Task: estimate the DFT (r2SCAN) result for IrNi (001) in I4₁/amd, no. 141 (film 7.5 angstroms in thickness).
Answer: work function Φ 5.39 eV

Task: estimate the DFT (PBEsol) result for Y₅Co₂Pt in Fmmm, no. 69.
Answer: a-axis lattice constant 10.02 Å, b 10.02 Å and unit cell dimension c 14.05 Å

Task: estimate the DFT (r2SCAN) result for Co2Ni3Pt5Cu6 in P1.
Answer: N(E) within ~0.4 eV of EF 0.685 states/eV per atom, spin polarization near EF -46.57 %, largest local spin magnetic moment μ_spin 2.077 Bohr magnetons and alloy formation enthalpy from the Cm parent compounds CoNi₄Cu₃ and CoPt₄Cu₃ -29.99 meV per atom

Q: What does DFT (LDA) give for a neutral Na vacancy in CsNaTlBi in R3m (32-atom cell)?
A: The calculated largest eigenvalue gap in the neighborhood of the Fermi level is 0.466 eV and the calculated E_LUMO − E_HOMO is 0.000 eV.

Q: What does DFT (LDA) give for AgBS₂ in C2/c, no. 15?
A: The harmonic mean of the directional hole effective masses is 0.726 m0.

Task: estimate the GLLB-SC result for a sheet of Hf₂SSe₃ in Pmn2₁, no. 31 (3 layers thick).
Answer: average electron effective mass 0.39 m0

Task: estimate the PBEsol+DMFT result for Na substituting for Sr in SrV2O5 in P21/m (1 in 4).
Answer: largest screened d-shell local moment in the paramagnetic phase 0.993 Bohr magnetons and largest instantaneous d-electron local moment 1.586 Bohr magnetons

Task: estimate the DFT (r2SCAN) result for Ag₂In (101) in I4₁/amd, no. 141 (film 8.2 angstroms in thickness).
Answer: avg. NN distance rNN 2.901 Å, geometric slab thickness excluding atomic radii 7.512 Å and shortest interatomic distance d_min 2.857 Å

Task: estimate the rev-vdW-DF2 result for MgPt6Pd in Fm-3m.
Answer: N(E) within ~0.4 eV of EF 0.988 states/eV per atom

Task: estimate the PBEsol+SOC result for Ag₂MnCr₂S₆ (010) in C2/m, no. 12 (film 5.1 angstroms in thickness).
Answer: calculated band gap Eg 0.00 eV

Q: What does OFR2 give for CaGaSn in P63/mmc?
A: The N(E) within ~0.4 eV of EF is 0.172 states/eV per atom.

Q: What does DFT (LDA) give for the (10-11) surface of AlB2-type TiB2 in P6/mmm (10.1 Å film) (remark: doubtful: it includes the strain energy of another functional's geometry)?
A: The surface energy per unit area is 3.71 J m-2.

Q: What does HSEsol give for the neutral Se vacancy (VSe) in AgCd₂AlSe₄ in I4̄2m, no. 121 (32 atoms per supercell)?
A: The calculated largest eigenvalue gap in the neighborhood of the Fermi level is 1.931 eV and the calculated E_LUMO − E_HOMO is 1.931 eV.

Task: estimate the MS-PBEl result for the neutral Hf vacancy (VHf) in HfAlC₂ in P4/mmm, no. 123 (32 atoms per supercell).
Answer: N(E) within ~0.4 eV of EF 0.512 states/eV per atom

Q: What does LDA (VWN) give for β-CuGaO₂?
A: The calculated E_LUMO − E_HOMO is 0.172 eV.

Task: estimate the DFT (PBEsol) result for a (110) film of SrMnZrN3 (about 9 Å thick (on the ordered crystal's own axes)).
Answer: electron affinity χ 2.87 eV